crystal, case, method, remark, "IR intensity increase ΔI per cell, as one line of the same peak height [km/mol]"
α-cristobalite SiO2(101) surface with 4.9 single silanol groups per nm², "gain peak (mostly the O-H stretch of OH bonded to Hf) in the infrared difference spectrum (after less before, reacting groups only, field normal to the surface, 20 cm-1 line width) of the step Hf-O-H* + TiCl4 → Hf-O-TiCl3* + HCl (earlier: HfCl4 binds at O-H and loses Cl as HCl, then H2O replaces the grafted group's Cl with OH, releasing HCl (three times)), A_cell = 1.6 nm²", r²SCAN+rVV10, not checked against measurements; the product may have lower forms, 31